Formula	Space group	System	Method	Remark	Result
chalcopyrite copper gallium sulfide	-	point defect Se$_\text{S}$, sublattice concentration 1/16	SevenNet-0 (machine-learned potential)	-	substitution energy 0.25 eV
orthorhombic SnCdAg$_2$Se$_4$	Fmm2, #42	-	PBEsol	-	theoretical band gap 0.00 eV
cubic BaZrO3	Pm-3m	W substituting for Zr, 1 in 8	r2SCAN+rVV10	doubtful: the run may have ended in a false, metastable or unconverged electronic or spin state	theoretical gap between filled and empty levels 0.000 eV
monoclinic Al$_4$AuNiSr$_2$	Pm, #6	-	PBEsol	-	volume 21.5 Å³/atom
monoclinic BiIn$_3$Te	P2$_1$/m, #11	-	PBEsol	-	formation energy -0.05 eV/atom
tetragonal AlMn$_2$Si	I4/mmm, #139	-	AM05	doubtful: it includes the strain energy of another functional's geometry	formation energy -0.30 eV/atom
tetragonal Ra$_2$TeF$_2$(1 0 1) slab	I4/mmm, #139	8.5 Å thick layer	LAK	-	electron affinity 0.89 eV
Fe4CoAl5	P4/mmm	Mn substituting for Co, 1 in 4	PBEsol	-	substitution energy 0.92 eV